Computed values

With PBEsol, we obtain for the (010) face of Pb2SeSn2Te3 in #12 (11.1 Å film) an E_vac − E_F of 4.28 eV.

With HSE12s, we obtain for the (11-20) surface of Ni2SnSb in P-6m2 (9.8 Å film) an E_vac − E_F of 4.77 eV.

With HSE06, we obtain for the (11-20) surface of LaY4Se5 in R-3m (8.1 Å film) an E_vac − E_F of 2.73 eV.

Calculations on the (11-20) face of Ti2InN (titanium indium nitride) in #166 (7.7 Å film) with r2SCAN yield an E_vac − E_F of 3.68 eV.

With r2SCAN, we obtain for a (100)-oriented film of LuFe4Ge2 (lutetium iron germanide) (about 10 Å thick) (remark: doubtful) an E_vac − E_F of 4.55 eV.

Calculations on the (110) face of Ta-Rh-Co-Zn compound TaRhCoZn in #216 (6.4 Å film) with PBEsol yield an E_vac − E_F of 4.73 eV.

Calculations on the (10-11) face of Cr-Ru compound Cr8Ru5 in #166 (3.9 Å film) with HSE06 yield an E_vac − E_F of 4.46 eV.

Calculations on the point defect Nb_V in a sheet of VSe5 (vanadium selenide) (1 in 6) with HSE06 (remark: doubtful: this k-mesh is coarse for a metal) yield an E_vac − E_F of 4.46 eV.

Calculations on the (001) surface of Hf2CoNi6 in C2/m (5.9 Å film) with r2SCAN+rVV10 yield an E_vac − E_F of 4.91 eV.

With HISS, we obtain for a (110)-oriented film of Cr-Al compound Cr4Al (about 9 Å thick ({310} on the underlying cubic axes), with V for the outermost Cr) an E_vac − E_F of 3.86 eV.

With BEEF-vdW, we obtain for a (110)-oriented film of Co-Pt-Ni compound Co2PtNi2 (about 7 Å thick (on the ordered crystal's own axes)) an E_vac − E_F of 5.16 eV.

Calculations on the (110) surface of HfTiMoCo in F-43m (6.6 Å film) with MS-B86bl yield an E_vac − E_F of 4.27 eV.

With PBEsol, we obtain for a (100)-oriented film of Ta-Al compound Ta2Al3 (about 9 Å thick, with Ge for the outermost Al) an E_vac − E_F of 4.19 eV.

With optPBE-vdW, we obtain for the (010) face of PdPtSe2Te2 in #7 (19.6 Å film) an E_vac − E_F of 4.76 eV.

With HISS, we obtain for the (110) face of Y-Sc-Au compound Y4ScAu5 in #123 (9.9 Å film) an E_vac − E_F of 3.49 eV.

With PBEsol, we obtain for the (110) face of Ba-Sr-Zn compound Ba2Sr2Zn in #139 (8.7 Å film) an E_vac − E_F of 2.55 eV.